Crystal	Space group	Case	Functional	Remark	Substitutional energy [eV]
β-Al2TiO5	Cmcm	Cu substituting for Al, 1 in 12	GGA-PBEsol	doubtful: the cell isn't fully relaxed	7.4
Ca2Pt3CuGa4	No. 115	sodium-on-calcium substitution, 1 in 8	r²SCAN	-	1.5
BaScTe3	No. 2	lutetium-on-scandium substitution, 1 in 6	HSE	doubtful: it relaxed to a cell whose proportions differ from the given one's by over 8%	-0.3
Ag2Cu	No. 12	indium-on-silver substitution (site 3 of 3), 1 in 24	r²SCAN	-	-0.3
BaPd2InAl	Cmme	La substituting for Ba, 1 in 6	r²SCAN	-	-0.7
Rb2LiInF6	Fm-3m	K substituting for Rb, 1 in 8	HSE	doubtful: it includes the strain energy of another functional's geometry	0.0
wolframite InTaO4	P2/c	Si substituting for O (next to 1 In and 2 Ta), 1 in 16	BLYP	-	7.0
Nb2Zn3Ga	No. 166	hafnium-on-niobium substitution, 1 in 8	r²SCAN	-	-0.1
ilmenite-type lithium niobate	No. 148	yttrium-on-niobium substitution, 1 in 8	r²SCAN	-	3.0
TaNb4VN6	R3	Fe substituting for V, 1 in 4	r²SCAN	-	2.2
CdI2-type silicon disulfide	-	nickel-on-silicon substitution, 1 in 9	MACE-MPA-0 (machine-learned potential)	doubtful: it includes the strain energy of another functional's geometry	0.9
β-lead(II) oxide	-	tantalum-on-lead substitution, 1 in 16	HSE	doubtful: it includes the strain energy of another functional's geometry	-0.8
Mg2InBi	P4/mmm	Sb substituting for Bi, 1 in 8	r²SCAN	-	-0.2
MgBeSn2P4	I-4	Zn substituting for Mg, 1 in 4	GGA-PBEsol	-	0.3
In5P2AsSb2	I-4m2	Pb substituting for In (next to 2 P and 2 Sb), 1 in 25	r²SCAN+rVV10	doubtful: the k-mesh, or the interpolation on it, may be too coarse	1.2
Cd5HgSe6	No. 146	bismuth-on-selenium substitution (site 3 of 4), 1 in 12	MACE-MPA-0+D3(BJ) (machine-learned potential)	-	1.9